SCAN run on MgPbZnSe3 [P3m1] finished: hole mass (harmonic mean over directions) = 0.618 m_e
PBEsol run on SrYAgSe3 [Cmcm] finished: hole mass (harmonic mean over directions) = 0.363 m_e, shear modulus (Hill average) = 15.62 GPa, Young's modulus (Hill average) = 42.47 GPa, Poisson's ratio (Hill average) = 0.360, longitudinal speed of sound in a polycrystal = 3.487 km/s, transverse speed of sound in a polycrystal = 1.633 km/s
PBEsol run on InAlB2N4 [Pm] finished: hole mass (harmonic mean over directions) = 0.669 m_e, shear modulus (Hill average) = 124.9 GPa, Young's modulus (Hill average) = 318.7 GPa, Poisson's ratio (Hill average) = 0.276, longitudinal speed of sound in a polycrystal = 8.923 km/s
r2SCAN+rVV10 run on CdZn2Te3 [Cmc21] finished: hole mass (harmonic mean over directions) = 0.281 m_e